Computed values

Within VASP (PBEsol with hybrid band edges), Cu2O:Li ([Li] = 10^18 cm⁻³, growth temperature 688 °C, anion share 1) is found to have an acceptor level measured from the valence-band edge of 0.145 eV. cubic GaN doped with magnesium to a concentration of 10^15.5 cm⁻³ and annealed at 900 °C after growth at 900 °C, anion share 1 and a hydrogen pressure of 10^−1 bar was studied in HSE (33% exact exchange) (remark: hydrogen from H2 or its compound with the anion, whichever gives it the lower chemical potential), where its acceptor level measured from the valence-band edge equals 0.351 eV.